{"compound": "Na4H2O2BrCl", "space_group": "Pm", "method": "DFT-LDA", "remark": "doubtful: it includes the strain energy of another functional's geometry", "formation energy [eV per atom]": -1.68}
{"compound": "rocksalt zirconium carbide", "space_group": "Fm-3m, cubic", "system": "(110)-plane biaxial strain: +1.5%", "method": "PET-OMAD-S (machine-learned potential)", "energy relative to the unstrained cell [meV/atom]": 8.231, "mean in-plane stress, positive in tension [GPa]": 7.021}